DFT results

(0001) face of hexagonal-phase La₂O₃ after hydroxylation, with OH at an areal density of 10.0 nm⁻², Hf atom (in Cl3Hf; bonded to 3 Cl, and to 3 O of the surface) of the adsorbed product of the step O-H* + HfCl4 → O-HfCl3* + HCl, θ = 0.83 nm⁻² by r2SCAN ΔSCF on r2SCAN+rVV10 geometries (remark: not checked against measurements; one of several forms of this termination; the surface is metastable, as it has a lower form; the product may have lower forms; less sure for a transition metal in a compound) -> initial-state component of the Hf 4f7/2 binding energy shift with respect to Hf coordinated by 4 Cl atoms in gaseous HfCl₄ -2.91 eV